Calculations on Co₄YbCaGe₄ (space group Cmmm) with MACE-MPA-0 (machine-learned potential) yield a shear modulus (Hill average) of 56.26 GPa, a Young's modulus (Hill average) of 143.4 GPa, a highest zone-centre vibration of the computed cell of 274.2 cm⁻¹, an energy of mixing from YbCo2Ge2 and CaCo2Ge2 in the I4/mmm structure of -3.065 meV/atom, a Poisson's ratio (Hill average) of 0.275 and a longitudinal speed of sound in a polycrystal of 4.895 km/s.